Computed values

* orthorhombic Al3 Cu2 Ni1 Sc1 Y2 (#38): DFT (r2SCAN) resistivity times mean free path along worst axis 18.8 ×10⁻¹⁶ Ω m²
* tetragonal Ag5 Ga3 Sr2 (#115): DFT (r2SCAN) width of hyperbolic range 0.00 eV, mean interband ε2 from 800 to 2500 nm 43
* hexagonal C2 Si1 Ta3 (#194): DFT (r2SCAN) electrons per atom (filled shells, Ta 5d) 3.9, band centre from the Fermi level (filled shells, Ta 5d) -4.40 eV, electrons per atom (filled shells, Si 3p) 2.8, band centre from the Fermi level (filled shells, Si 3p) -4.08 eV, electrons per atom (filled shells, C 2p) 3.3, band centre from the Fermi level (filled shells, C 2p) -5.28 eV
* tetragonal Ag1 F6 Ni1 Pd1 (#102): r2SCAN+U site moments (Ag) 0.43 μB, site moments (Ni) 1.73 μB, site moments (Pd) -1.17 μB